Ta2Os5GeB2 (P4/mbm) by DFT (r2SCAN) => theoretical density 17.99 g/cm3, energy relative to competing phases -20 meV per atom, cohesive energy per atom 7.67 eV/atom, Fermi-level density of states 0.32 per eV per atom
CrTa₁₆Mo₇O₄₈ (P1, #1) by r2SCAN+U => theoretical density 8.52 g/cm3, energy relative to competing phases 139 meV per atom
Cu₅O₅N (P-1, #2) by r2SCAN+U+rVV10 => theoretical density 5.63 g/cm3, energy relative to competing phases 99 meV per atom
Fe₂W₄O₁₁Te₂ (Cmmm, #65) by DFT (r2SCAN) => theoretical density 6.93 g/cm3, energy relative to competing phases 59 meV per atom, cohesive energy per atom 5.84 eV/atom, Fermi-level density of states 0.17 per eV per atom
CsRb₂Cu₃V₂O₈ (R-3m, #166) by DFT (r2SCAN) => theoretical density 4.16 g/cm3, cohesive energy per atom 4.79 eV/atom
YZn₃ (Pnma, #62) by DFT (r2SCAN) => theoretical density 6.56 g/cm3, energy relative to competing phases -5 meV per atom, Fermi-level density of states 0.42 per eV per atom
Sr₇AuSc₁₆Se₃₂ (C2/m, #12) by HSEsol => theoretical density 4.60 g/cm3, energy relative to competing phases 64 meV per atom
SrCaEr₆Ir₁₄Si₁₄ (P4mm, #99) by DFT (r2SCAN) => theoretical density 11.55 g/cm3, energy relative to competing phases 20 meV per atom, Fermi-level density of states 0.31 per eV per atom